DFT results

| compound | space group | functional | result |
|---|---|---|---|
| monoclinic C10H18MnN2O8 | P2_1/c, #14 | r2SCAN+rVV10 | number of 2p electrons per nitrogen atom in filled states 2.9; band center ε_2p − E_VBM of occupied N states -6.07 eV; number of 1s electrons per hydrogen atom in filled states 0.6; band center ε_1s − E_VBM of occupied H states -7.17 eV; number of 3d electrons per manganese atom in filled states 5.2; band center ε_3d − E_VBM of occupied Mn states -1.68 eV |
| CsPbBrF2 | Cmcm | r2SCAN | number of 5p electrons per cesium atom in filled states 6.0; band center ε_5p − E_VBM of occupied Cs states -6.23 eV; number of 6s electrons per lead atom in filled states 1.8; band center ε_6s − E_VBM of occupied Pb states -5.54 eV; number of 6p electrons per lead atom in filled states 0.8; band center ε_6p − E_VBM of occupied Pb states -3.06 eV |